DFT results

1. bare, unpassivated (110) RuAl, F atom (bonded to 2 Al of the surface) of reacted SF6 (split into F3S (on Ru), 2 × F (on Al and Ru) and F (on Al)), coverage 1.00 per nm²: PBEsol ΔSCF on r2SCAN+rVV10 geometries (remark: its lab check passed, but had no case like this; other products may be lower) binding energy E_b of the fluorine 1s level with respect to the Fermi energy after calibration to one experimental line 684.81 eV
2. 4H-SiC [P63mc], vacancy on C's site, 4H polytype, quasi-cubic (k) C site, charge +2, no free-carrier scattering, 1e20 defects/cm³, averaged over directions: PBEsol (partly with r2SCAN force constants) + T-matrix and Boltzmann transport (remark: the same calculation in r2SCAN missed its lab check on dopants that give free carriers; the defect's scattering is probably a little low; from a small supercell, whose images affect the defect strongly; a lower structure may have been missed; this charge state may not be the stable one) thermal conductivity (lattice part, 200 K) 285 W/mK, thermal conductivity (lattice part, 400 K) 125 W/mK, thermal conductivity (lattice part, 600 K) 85.9 W/mK
3. interstitial N at the coincidence interface of B20 CoSi(001) with TiN(001), one solute atom per 0.77 nm², matched at 4:9 surface cells, rotated by 0°, TiN strained by -2.4% and -2.4%: RPBE (remark: not checked against measurements; an idealized interface, with no sites tried inside the TiN; the interface was relaxed in a higher electronic state) segregation energy at the most stable site, relative to an interstitial site in bulk CoSi (negative = favourable) -2.99 eV
4. *WOF3 → *WF3 + *O over W(110): rev-vdW-DF2 (remark: the barrier may be too low, as DFT didn't follow the whole path) length of the breaking W-O bond in the transition state 2.79 Å, ν_imag of the transition state (magnitude, slab frozen) 26 cm⁻¹, net charge on the adsorbate at the saddle point (Bader partitioning) -1.63 e, ΔZPE‡ (forward) -0.02 eV
5. gas-phase dissociative ionization e⁻ + Ir(hfac)(cod) → Ir(hfac) + cod⁺ + 2 e⁻, cod: 1,5-cyclooctadiene, hfac: hexafluoroacetylacetonato: B2GP-PLYP-D3(BJ)//ωB97X-D3(BJ) (remark: not checked against measurements) 0 K thermochemical threshold energy 14.03 eV
6. P42/nmc tetragonal HfO2, Mn on 3.12% of cation sites, compensating O vacancies on 1.56% of O sites, stress-free, one quasi-random Hf31MnO63 cell: r2SCAN meta-GGA (remark: the same calculation in r2SCAN+rVV10 missed its lab check; the tetragonal cell is distorted, and is tetragonal only on average; the cell is held, and may deform if free; linear only in small fields; functionals disagree widely) one third of the trace of the static dielectric tensor at fixed strain 31.1, lowest eigenvalue of the clamped static dielectric tensor 19.7, intermediate principal static dielectric constant at constant strain 34.6, highest principal static k value at fixed strain 39.0
7. neutral F atom interacting with a neutral Ta atom in vacuum, lowest electronic state found, spin-unrestricted: scalar-relativistic CCSD(T) (remark: unlike r2SCAN's) difference between the numbers of majority- and minority-spin electrons at 0.9 Å 2, difference between the numbers of majority- and minority-spin electrons at 1 Å 2, difference between the numbers of majority- and minority-spin electrons at 1.1 Å 2, difference between the numbers of majority- and minority-spin electrons at 1.2 Å 2, difference between the numbers of majority- and minority-spin electrons at 1.3 Å 2, difference between the numbers of majority- and minority-spin electrons at 1.4 Å 2
8. amorphous In-Zn-O with In:Zn = 1:3, In atom (neighbours O at 2.07, 2.14, 2.15, 2.18 and 2.28 Å; H at 2.30 Å; nearest metal Zn at 2.97 Å; 2.3 Å from the defect) at an O vacancy holding two H (charge +1; as two H on metals; the missing O was bonded to 1 In and 3 Zn; nearest metals Zn at 1.9 Å, Zn at 2.1 Å, Zn at 2.2 Å, In at 2.4 Å and Zn at 3.0 Å): LAK on r2SCAN geometries (remark: a learned potential made the glass; the structure isn't a minimum in HSE06; this form is never the stable one in HSE06) site-projected s spin magnetisation (PAW sphere) -0.001 electrons, p spin population ρ_p inside the atom's PAW sphere 0.000 electrons, n_d↑ − n_d↓ in the atom's PAW sphere 0.002 electrons
9. Ni in place of one Al atom 2.1 Å below the Al/Ni-terminated NiAl(110) surface: rev-vdW-DF2 (remark: this method missed its lab check on pure metals) substitution energy relative to bulk Al and ferromagnetic bulk Ni 1.16 eV, segregation energy ΔE_seg referenced to a like site 4.2 Å beneath the surface (negative values favour this site) 0.08 eV
10. the gas-phase ion-pair formation e⁻ + Si(OH)2(OEt) → Si(OH)(OEt)⁺ + OH⁻ + e⁻: B2GP-PLYP-D3(BJ)//ωB97X-D3(BJ) (remark: not checked against measurements) 0 K thermochemical threshold energy 10.21 eV
11. intermediate of the gas-phase ligand exchange Rh(acac)3 + BH3 → RhH(acac)2 + BH2OC(CH3)(CHC(CH3)(O)), singlet, with both the old and the new bonds; acac: acetylacetonate: ωB97X-D3(BJ) r_B–O (bond formed during the reaction) 1.48 Å, Mayer bond order (MBO) of the B–O bond created during the reaction 0.87
12. gas-phase reaction CoCp(CO) + Si(NH2)(OSiH3)3 → CoH(NHSi(OSiH3)3)Cp(CO), second reactant: a molecular model of an amino group on oxide; surface modeled: silicon oxynitride: transition-state theory with Eckart tunneling on PBE0-D3(BJ)//ωB97X-D3(BJ) (remark: not checked against measurements; needs a change of spin, so may be far slower) singlet-channel log₁₀[k_∞(100 °C)/(cm³ molecule⁻¹ s⁻¹)] -29.0, singlet-channel log₁₀[k_∞(200 °C)/(cm³ molecule⁻¹ s⁻¹)] -26.7, singlet-channel log₁₀[k_∞(300 °C)/(cm³ molecule⁻¹ s⁻¹)] -25.2, singlet-channel log₁₀[k_∞(400 °C)/(cm³ molecule⁻¹ s⁻¹)] -24.1
13. splitting of adsorbed SiBr3 into adsorbed SiBr2 and one bromine adatom on the silicon-terminated (10-11) plane of hexagonal MoSi2: RPBE//rev-vdW-DF2 (remark: the surface itself rearranges) forward barrier E_a,fwd, referenced to the adsorbed reactant 0.10 eV
14. [Ni(NO2)(H2O)4]⁺ in aqueous solution, distorted octahedral, triplet, ligand bound by 2 O; ligand, in any protonation state: nitrite: ωB97M-V/SMD//B3LYP-D4 with no outer waters Ni–O(ligand) Wiberg bond index 0.19, lowest Wiberg index between nickel and an aqua ligand 0.16, highest Wiberg bond index (WBI) between Ni and a coordinated water molecule 0.17
15. dication [Co(C3H3N2)(H2O)5]²⁺ in water, octahedral, quintet, ligand bound by 1 ring N; ligand, in any protonation state: imidazole: B3LYP-D4/C-PCM with no outer waters (remark: a ligand is largely a radical, so the oxidation state is only formal) Co–N(ring) bond length 2.093 Å, shortest Co–OH2 bond length 2.124 Å, length of the longest cobalt–water bond 2.143 Å
16. free-standing 2H-MoS2 ML with Cr at one Mo site and an H atom adsorbed beside it: r2SCAN+rVV10 (remark: a lower bound, as the guest's own compounds aren't counted; not checked against measurements) formation energy in the neutral charge state (Mo-rich, bcc Cr and H2 gas as the Cr and H reservoirs) 1.85 eV, formation energy in the neutral charge state (S-rich, bcc Cr and H2 gas as the Cr and H reservoirs) -0.92 eV